Simulation summary

r²SCAN gives Li$_4$CaGd$_2$Al$_2$N$_6$ [C2/m] (remark: the magnetic order is undecided) a largest atom-resolved magnetic moment of 6.89 Bohr magnetons, a saturation magnetization of 0.00 T and an energy gain of the FM state over the most stable alternative spin configuration of -0.4 meV per magnetic atom.